{"compound": "SrS3(100) surface", "space_group": "No. 41", "system": "10.1 Å film", "method": "HSE06", "surface energy [J/m^2]": 0.28}